DFT results

AuBiO3 (Pbcm, no. 57) | r2SCAN meta-GGA | net magnetization: 0.00 Bohr magnetons per atom
PbSnS2 (P21/c), temperature: 300 | derived from AMSET without the carriers' screening of phonons (r2SCAN's bands fitted to HSE06's, with spin-orbit coupling), and from the phonons' Boltzmann equation (r2SCAN+rVV10) | maximum n-type thermoelectric figure of merit at 600 K (κL scaled from 300 K): 0.7
TiHf5Ba2Ra4O18 (C2/m, no. 12) | r2SCAN meta-GGA | net magnetization: 0.00 Bohr magnetons per atom
Sc5Si2S3 (C2/m) | r2SCAN meta-GGA | net magnetization: 0.00 Bohr magnetons per atom